Simulation summary

amorphous 2:1:1 indium-gallium-zinc oxide, O atom (of those within 4 Å) whose 1s level changes most at an O vacancy (charge +2) by r²SCAN ΔSCF (remark: not checked against measurements; a learned potential made the glass; some sites aren't minima in HSE06; some sites include a lasting rearrangement of the glass) → 1σ width of the O 1s core-level shift (CLS) distribution for 26 sites 0.40 eV
InGaZnO₄ in the amorphous phase, O atom (of those within 4 Å) whose 1s level changes most at an O vacancy (charge +2) by LAK ΔSCF on r²SCAN geometries (remark: not checked against measurements; a learned potential made the glass; some sites include a lasting rearrangement of the glass) → 1σ width of the O 1s core-level shift (CLS) distribution for 64 sites 0.39 eV
amorphous 1:1:4 indium-gallium-zinc oxide, hydroxyl's O at an O vacancy holding two H (charge +2) by r²SCAN ΔSCF (remark: a learned potential made the glass) → 1σ width of the O 1s core-level shift (CLS) distribution for 4 sites 0.41 eV
amorphous 1:4:1 indium-gallium-zinc oxide, hydroxyl's O at interstitial H (charge -1; with two electrons trapped on metals) by r²SCAN ΔSCF (remark: a learned potential made the glass; some sites may ionize in a larger cell; some sites include a lasting rearrangement of the glass; most sites are probably less stable than at charge +1) → 1σ width of the O 1s core-level shift (CLS) distribution for 8 sites 0.51 eV